DFT results

1. pyrochlore Lu2Mn2O7: PBEsol bulk modulus K 218 GPa
2. InGaPSb [Pmm2]: PET-OMat-S (machine-learned potential) bulk modulus K 50 GPa